DFT results

Calculations on GeH4 adsorbed on bare rutile SnO2(110) (coverage 0.78 per nm², intact) with r2SCAN+rVV10 (remark: at best metastable, as a reacted form is lower in r2SCAN+rVV10) yield a closest bonding distance of adsorbate H to surface Sn of 2.06 Å and a largest Ge-H bond length change, adsorbed minus free molecule of 0.062 Å.